Calculated properties

Mg5ZnO6 (P31m)
functional: PET-OMAD-S (machine-learned potential)
ΔH_mix relative to ZnO (P63mc) and MgO (P63mc): -3.425 meV/atom